DFT results

Formula	Symmetry	lab value	Method	Result
hexagonal VS	No. 194	density 4.89 g/cm³ (hexagonal, theoretical density)	r2SCAN+rVV10	mass density 4.46 g/cm3; energy relative to the most stable decomposition products -95 meV atom⁻¹; cohesive energy of the solid 5.34 eV per atom
cubic VFe3	No. 225	-	r2SCAN	mass density 7.50 g/cm3; energy relative to the most stable decomposition products 12 meV atom⁻¹; cohesive energy of the solid 4.77 eV per atom; DOS at the Fermi level 0.49 per eV per atom
orthorhombic Al2O	No. 69	-	HSE06+D3	mass density 2.31 g/cm3; energy relative to the most stable decomposition products 737 meV atom⁻¹
orthorhombic Sc2Si4O11	No. 20	-	r2SCAN	mass density 3.24 g/cm3; energy relative to the most stable decomposition products 34 meV atom⁻¹; cohesive energy of the solid 6.67 eV per atom
tetragonal Cd2GeSiP4	No. 82	-	r2SCAN	mass density 4.27 g/cm3; energy relative to the most stable decomposition products 0 meV atom⁻¹; cohesive energy of the solid 3.26 eV per atom
trigonal NaV2Co2Sb3	No. 156	-	r2SCAN	mass density 6.43 g/cm3; energy relative to the most stable decomposition products 36 meV atom⁻¹; cohesive energy of the solid 3.70 eV per atom
orthorhombic ordered Mg0.5Zn0.5Se	No. 31	-	r2SCAN+rVV10	mass density 4.25 g/cm3; energy relative to the most stable decomposition products 25 meV atom⁻¹; cohesive energy of the solid 3.35 eV per atom
Ba4MgGe2N6	Fddd	-	r2SCAN	mass density 5.54 g/cm3; energy relative to the most stable decomposition products -2 meV atom⁻¹; cohesive energy of the solid 4.32 eV per atom
cubic SrMnO3	-	-	r2SCAN+U	mass density 5.78 g/cm3; energy relative to the most stable decomposition products 40 meV atom⁻¹
monoclinic PaZr5N6	No. 12	-	r2SCAN	mass density 8.46 g/cm3; energy relative to the most stable decomposition products 29 meV atom⁻¹; cohesive energy of the solid 7.18 eV per atom; DOS at the Fermi level 0.41 per eV per atom
P4S6	P21/c	-	r2SCAN+rVV10	mass density 2.24 g/cm3; energy relative to the most stable decomposition products 10 meV atom⁻¹; cohesive energy of the solid 3.47 eV per atom
monoclinic Lu5Zr2TiN8	No. 12	-	PBEsol	mass density 10.44 g/cm3; energy relative to the most stable decomposition products 37 meV atom⁻¹; DOS at the Fermi level 0.24 per eV per atom
hexagonal Lu5Ir3	No. 193	-	r2SCAN	mass density 13.97 g/cm3; energy relative to the most stable decomposition products 39 meV atom⁻¹; cohesive energy of the solid 6.27 eV per atom; DOS at the Fermi level 0.45 per eV per atom
triclinic Ca2SnSiO4I2	No. 2	-	r2SCAN	mass density 4.08 g/cm3; energy relative to the most stable decomposition products 31 meV atom⁻¹; cohesive energy of the solid 5.05 eV per atom
BaMg4Cd2	P42/mnm	-	r2SCAN	mass density 4.05 g/cm3; energy relative to the most stable decomposition products 15 meV atom⁻¹; cohesive energy of the solid 1.76 eV per atom; DOS at the Fermi level 0.52 per eV per atom
rhombohedral Ag2TaNbO6	No. 146	-	r2SCAN	mass density 7.98 g/cm3; energy relative to the most stable decomposition products 10 meV atom⁻¹; cohesive energy of the solid 5.87 eV per atom